First-principles data

| Formula | Space group | Theory | Result |
|---|---|---|---|
| Y3MgN | No. 47 | r2SCAN | magnitude of e²qQ/h at the N site 0.653 MHz; max. NQR freq. (N) 0.531 MHz |
| Sc6NbO12 | No. 148 | r2SCAN | magnitude of e²qQ/h at the Nb site 61.1 MHz; max. NQR freq. (Nb) 10.2 MHz |
| CaCo2SiB | No. 107 | r2SCAN | magnitude of e²qQ/h at the Co site 8.06 MHz; max. NQR freq. (Co) 1.70 MHz; zz component of the Si electric-field-gradient tensor in its principal axis system 1.80 ×10²¹ V/m²; asymmetry parameter of the electric field gradient at Si 0.00; zz component of the B electric-field-gradient tensor in its principal axis system 1.47 ×10²¹ V/m²; asymmetry parameter of the electric field gradient at B 0.00 |
| Zr2VNi | No. 123 | r2SCAN | magnitude of e²qQ/h at the V site 4.00 MHz; max. NQR freq. (V) 0.857 MHz; zz component of the Ni electric-field-gradient tensor in its principal axis system -2.10 ×10²¹ V/m²; asymmetry parameter of the electric field gradient at Ni 0.00; magnitude of e²qQ/h at the Ni site 8.22 MHz; max. NQR freq. (Ni) 4.11 MHz |